DFT results

Er$_{2}$Co$_{3}$Si$_{5}$ in Ibam | PBE | energy of formation: -0.77 eV per atom
B4Sb3P in P-43m | PBE | energy of formation: 0.27 eV per atom
SrMgBr$_{4}$ in P4/mmm | RPBE | energy of formation: -1.59 eV per atom
AlB$_{3}$P$_{4}$ in Imm2 | PET-MAD-S 1.6 (machine-learned potential) (remark: doubtful: it includes the strain energy of another functional's geometry) | energy of formation: 0.15 eV per atom
rock-salt GeS in Fm-3m | PBE (remark: doubtful: it includes the strain energy of another functional's geometry) | energy of formation: -0.23 eV per atom [lab value: GeS (orthorhombic, Pnma): formation enthalpy = -69 kJ/mol]
L12 Ag$_{3}$Au in Pm$\bar{3}$m | PET-OMAD-S (machine-learned potential) | energy of formation: -0.04 eV per atom
GeAl$_{2}$HfO$_{6}$ in P4/mmm | LAK (remark: doubtful: it includes the strain energy of another functional's geometry) | energy of formation: -2.60 eV per atom
GeC in Cm | MACE-MPA-0 (machine-learned potential) | energy of formation: 0.69 eV per atom
GaB3N3P in Pmm2 | PET-MAD-S 1.6 (machine-learned potential) (remark: doubtful: it includes the strain energy of another functional's geometry) | energy of formation: -0.42 eV per atom
In$_{3}$BN$_{4}$ in Cm | PBEsol (remark: doubtful: it includes the strain energy of another functional's geometry) | energy of formation: 0.05 eV per atom
SnGe$_{2}$Sb$_{2}$Te$_{6}$ in R3m | PET-OMat-S (machine-learned potential) (remark: doubtful: it includes the strain energy of another functional's geometry) | energy of formation: -0.12 eV per atom
TiWRu2 in P4/mmm | WC | energy of formation: -0.26 eV per atom
H$_{2}$HgSiO$_{4}$ in Pmc2$_{1}$ | SCAN (remark: doubtful: it includes the strain energy of another functional's geometry) | energy of formation: -1.44 eV per atom
Mg3Zn5S7Se in P3m1 | PW91 (remark: doubtful: it includes the strain energy of another functional's geometry) | energy of formation: -1.05 eV per atom
wurtzite HgS, wurtzite input cell | PBEsol | energy of formation: -0.17 eV per atom [lab value: HgS (P3121): formation enthalpy = -58.16 kJ/mol (298 K, red form)]
AlGaO3 in R32 | LDA (remark: doubtful: it includes the strain energy of another functional's geometry) | energy of formation: -2.74 eV per atom
HfTiW2Si4 in Pm | PET-OMat-S (machine-learned potential) | energy of formation: -0.37 eV per atom
In$_{3}$PAs$_{2}$ in P3m1 | AM05 (remark: doubtful: it includes the strain energy of another functional's geometry) | energy of formation: -0.21 eV per atom
VBGe$_{2}$ in R3m | PBE (remark: doubtful: it includes the strain energy of another functional's geometry) | energy of formation: 0.22 eV per atom
GeSiO$_{4}$ in C2/m | SevenNet-l3i5 (machine-learned potential) | energy of formation: -2.09 eV per atom
LaPdFeGe$_{2}$ in F222 | PET-OMat-S (machine-learned potential) | energy of formation: -0.63 eV per atom
PdCoOSe in R3m | r2SCAN (remark: doubtful: it includes the strain energy of another functional's geometry) | energy of formation: -0.43 eV per atom
GeSn$_{2}$C$_{3}$ in P3m1 | PET-MAD-S 1.6 (machine-learned potential) (remark: doubtful: it includes the strain energy of another functional's geometry) | energy of formation: 1.19 eV per atom
Hf$_{3}$Zr$_{2}$N$_{5}$ in R$\bar{3}$m | LDA | energy of formation: -2.41 eV per atom